Calculated properties

1. Pd2AgH2 [I4/mmm], (103) surface: DFT-r2SCAN (remark: on (103), nearest to Pd) r²SCAN barrier height Eb for dissociative chemisorption of gaseous H2 0.356 eV, DFT-r2SCAN energy of side-by-side H2 dissociation products 0.34 eV, transition-state energy ETS for dissociative adsorption of H2 (r²SCAN) 0.36 eV
2. MnBaF5 [P2_12_12_1, #19]: DFT-HSE06 calculated band-gap energy 3.8 eV
3. Mo4Ta3Ti2 (114) surface [I4/mmm, #139]: DFT-r2SCAN vacuum work function 4.2 eV
4. AuCo8Ge8Te7 [P1, #1]: DFT-r2SCAN K0 108 GPa